First-principles data

When the D0c Pt3Al(1 0 1) surface (film 8.9 angstroms in thickness) is calculated with DFT-PBEsol, the work function φ is 5.28 eV.
When the TaTiSi2(1 0 0) surface (space group Cmmm) (film 10.7 angstroms in thickness) is calculated with DFT-PBEsol, the work function φ is 4.16 eV.
When a 2D form of ZrTaSe4 is calculated with DFT-PBE, the work function φ is 4.88 eV.
When the HfWCN(11-20) surface (space group P3m1) (film 4.5 angstroms in thickness) is calculated with DFT (LDA), the work function φ is 3.81 eV.
When the B1 ZrN(0 0 1) surface (film 6.8 angstroms in thickness) is calculated with DFT (r2SCAN) (remark: doubtful), the work function φ is 2.07 eV. In the lab, ZrN (Fm-3m) shows a work function of 3.9 eV.
When the NiCu2(0 1 0) surface (space group Immm) (film 3.6 angstroms in thickness) is calculated with DFT-PBE, the work function φ is 4.79 eV.
When the (11-20) surface of Au3AgIn (space group P3m1) (4.6 Å film) is calculated with DFT (r2SCAN), the work function φ is 4.73 eV.
We ran DFT-PBEsol on the Ta3Ge5Si(0 0 1) surface (space group C2) (film 20.1 angstroms in thickness) and found that its work function φ is 4.43 eV.
We ran DFT-PBEsol on the TiNbSi4(0 1 0) surface (space group Amm2) (film 7.0 angstroms in thickness) and found that its work function φ is 4.60 eV.
When a 2D form of SbNbS4 is calculated with r2SCAN+D3(BJ)-ATM, the work function φ is 5.66 eV.
We ran DFT-PBE on the TiPtSi2(1 0 0) surface (space group Pmn21) (film 7.1 angstroms in thickness) and found that its work function φ is 3.80 eV.
We ran PBE+D3(BJ) on a 2D form of BaZrTe6 (space group Amm2) (layer count 2) (remark: doubtful) and found that its work function φ is 4.42 eV.
When the (001) surface of HfZr2N3 (space group I4/mmm) (13.7 Å film) is calculated with DFT (LDA), the work function φ is 2.57 eV.
When the θ-Al2Cu(1 0 1) surface (space group I4/mcm) (film 9.4 angstroms in thickness) is calculated with DFT-PBE, the work function φ is 4.53 eV.
When the IrCoCdSi(1 1 0) surface (space group P4mm) (film 4.0 angstroms in thickness) is calculated with DFT-PBEsol, the work function φ is 4.71 eV.
We ran DFT-PBE on the ordered W0.6Mo0.4(1 1 0) surface (space group C2/m) (film 4.2 angstroms in thickness) and found that its work function φ is 4.23 eV.